## KO3P [P212121, #19]
r2SCAN results
magnetic moment: 0.0 μB/atom

## AgKLa2Se4 [R-3m, #166]
r2SCAN results
magnetic moment: 0.0 μB/atom

## ordered GaAs0.5P0.5 [P3m1, #156]
HSE06 results
magnetic moment: 0.0 μB/atom

## BaGaPt4 [Cmmm, #65]
r2SCAN results
magnetic moment: 0.0 μB/atom

## NiRhZnAl [F-43m]
r2SCAN results
magnetic moment: 0.0 μB/atom

## MnO6Ta2 [C2/m, #12]
PBE results
magnetic moment: 0.0 μB/atom

## FeGaLi2O4 [Pc, #7]
r2SCAN+U results
magnetic moment: 0.0 μB/atom

## Cl5CsHg4 [C2/m, #12]
r2SCAN+rVV10 results
magnetic moment: 0.0 μB/atom

## ThZrPt2Sn2 [R3m]
r2SCAN results
magnetic moment: 0.0 μB/atom

## I2Sr [C2/m, #12]
r2SCAN results
magnetic moment: 0.0 μB/atom

## Cu3P [P-3m1]
r2SCAN results
magnetic moment: 0.0 μB/atom

## CaCoO2 [P-421m, #113]
r2SCAN+U results
magnetic moment: 0.0 μB/atom

## AgBr2 [C2/c, #15]
HSEsol results
magnetic moment: 0.0 μB/atom

## Br3HI2W2 [Cm, #8]
r2SCAN+U+rVV10 results
magnetic moment: 0.0 μB/atom

## Nb4O15Rb5V [Pm, #6]
r2SCAN+rVV10 results
magnetic moment: 0.0 μB/atom

## Co2GaMn2 [R-3m, #166]
r2SCAN results
magnetic moment: 0.0 μB/atom

## O3Rh2 [Ia-3, #206]
r2SCAN results
magnetic moment: 0.0 μB/atom

## B2F2O3Sr [P31m, #157]
r2SCAN results
magnetic moment: 0.0 μB/atom

## PbCl2-type O2Th
HSE06 results
magnetic moment: 0.0 μB/atom

## Cd2CsF6K [R32, #155]
r2SCAN+rVV10 results
magnetic moment: 0.0 μB/atom

## Rb2NaCrF6 [Fm-3m]
PBE results
magnetic moment: 0.3 μB/atom

## In3KS4 [R-3m, #166]
r2SCAN results
magnetic moment: 0.0 μB/atom

## Pt3Rb2Se4 [Fmmm, #69]
PBE results
magnetic moment: 0.0 μB/atom

## Al3LaLi [I4mm, #107]
r2SCAN results
magnetic moment: 0.0 μB/atom

## AlF5Tl2 [Cmcm, #63]
PBE results
magnetic moment: 0.0 μB/atom

## As2Th [P4/nmm, #129]
r2SCAN results
magnetic moment: 0.0 μB/atom

## Cl3ITh [I212121, #24]
r2SCAN+rVV10 results
magnetic moment: 0.0 μB/atom

## FeO6Os2 [P42/mnm, #136]
r2SCAN results
magnetic moment: 0.0 μB/atom

## BaIn4Sb4 [P-3m1]
PBE results
magnetic moment: 0.0 μB/atom

## La2O2Se [P-3m1, #164]
r2SCAN+rVV10 results
magnetic moment: 0.0 μB/atom

## thortveitite (O7Sc2Si2)
PBE results
magnetic moment: 0.0 μB/atom

## La2MnO6Tc [P21/c, #14]
r2SCAN+U results
magnetic moment: 0.2 μB/atom